Simulation summary

[GFN1-xTB (tight binding)] rhombohedral S2W, Cl-for-S substitution (site 1 of 2), site fraction 1/32: calculated largest E_g near the Fermi energy = 1.489 eV, calculated gap between the highest occupied and lowest unoccupied levels = 0.000 eV; vs measured: undoped S2W (3R, R3m): optical gap = 2.07 eV
[SevenNet-l3i5 (machine-learned potential)] MgLi2In (I4/mmm): volume = 19 Å3/atom
[HSEsol] rhombohedral CrCuS2 (R3m), (11-20) slab, 6.9 Å thick film: largest local magnetic moment (spin contribution) = 3.146 Bohr magnetons
[CHGNet 0.3.0 (machine-learned potential)] trigonal Cd6S3Se2Te (P31m), (10-10) slab, 6.5 Å thick film: surface energy per unit area = 0.2 J/m²
[PBE] CoNi3Al4 (Fmmm), Cd substituting for Al (site 1 of 3), 12.5% Cd: density of states N(E) averaged over approximately E_F ± 0.4 eV = 0.540 states/eV per atom, spin polarization near E_F = -8.84 %, largest local magnetic moment (spin contribution) = 0.561 Bohr magnetons
[r²SCAN] rhombohedral Cd4CsP3 (R-3m): formation energy = -0.3 eV/atom
[PBE] monoclinic CdMgTe4Zn2 (Cm), (010) slab, 4.5 Å thick film: electron affinity (EA) = 3.2 eV
[PBE+D3(BJ)] Ba3BAsO3 (P63/mmc), neutral Cu interstitial, 32-atom cell (remark: doubtful): net spin magnetic moment per cell = 0.200 Bohr magnetons, largest local magnetic moment (spin contribution) = 0.101 Bohr magnetons
[PBEsol] ZrO2 (P42/nmc), neutral O interstitial, 48-atom cell: largest host-atom relaxation distance = 0.918 Å
[r²SCAN] monoclinic La2O7Si2 (P2_1/m), Bi-for-Si substitution (site 2 of 2), doped with 12.5% bismuth: net spin magnetic moment per cell = 1 Bohr magnetons, largest local magnetic moment (spin contribution) = 0.293 Bohr magnetons
[HSE06] rhombohedral AlInS4Zn (R3m), (11-20) slab, 9.9 Å thick film: electron affinity (EA) = 4.1 eV
[MS2] orthorhombic AsGa2P (Pmn2_1), (100) slab, 4.0 Å thick film (remark: doubtful: it includes the strain energy of another functional's geometry): surface energy per unit area = 0.6 J/m²
[SevenNet-0 (machine-learned potential)] alpha-Sr2VO4 (I4/mmm), (001) surface, 12.8 Å film: surface energy per unit area = 0.6 J/m²
[GW (G₀W₀@PBEsol)] MgO (Fm-3m): calculated energy gap = 7.0 eV; vs measured: band gap = 7.8 eV (direct)
[r²SCAN] GaAl2B5N8 (Pm): low-frequency dielectric constant = 9
[PBEsol] CuPt-ordered AlAs2Ga (R3m), (11-20) slab, 4.0 Å thick film: electron affinity (EA) = 3.8 eV
[LAK] tetragonal N4O3Si3Y2 (P-42_1m), (100) slab, 3.8 Å thick film: VBM depth below vacuum = 5.3 eV
[PBEsol] rhombohedral GeSi3 (R3m), As-for-Ge substitution, site fraction 1/7 (remark: doubtful: it includes the strain energy of another functional's geometry): substitution energy E_sub = 0.4 eV
[PBEsol] monoclinic CSi4 (Cm), neutral Si vacancy (site 1 of 8), 30-atom simulation cell: density of states N(E) averaged over approximately E_F ± 0.4 eV = 0.196 states/eV per atom
[r²SCAN] TaAs (I41md), (100) surface, 3.5 Å film: electron affinity (EA) = 4.8 eV
[rev-vdW-DF2] Hf2TaNbC4 (P2/m): density of states N(E) averaged over approximately E_F ± 0.4 eV = 0.288 states/eV per atom
[PBE] rhombohedral Ge2SeTe (R3m), (11-20) slab, 8.1 Å thick film (remark: doubtful: it includes the strain energy of another functional's geometry): surface energy per unit area = 0.2 J/m²
[PBEsol] monoclinic AgAl6 (C2/m), neutral Al-on-Ag antisite, 28-atom simulation cell: density of states N(E) averaged over approximately E_F ± 0.4 eV = 0.360 states/eV per atom
[optB88-vdW] orthorhombic NiPtZn2 (Pmmm), (110) slab, 10.7 Å thick film: density of states N(E) averaged over approximately E_F ± 0.2 eV = 0.370 states/eV per atom